compound	symmetry	functional	remark	result	experiment
SrPd2As2	I4/mmm	DFT (LDA)	-	mean atomic volume 19.0 Å³ per atom	-
wurtzite CdSe	P63mc	hybrid DFT (HSE06)	-	calculated energy band gap 1.62 eV	band gap 1.75 eV (298 K)
Pd6FeMn	P4/mmm, no. 123	DFT-PBE	-	magnetization M 1.11 μ_B/atom	-
Al2B2Sb3P	P-6m2	PET-MAD-S 1.6 (machine-learned potential)	doubtful: it includes the strain energy of another functional's geometry	E_form 0.70 eV per atom	-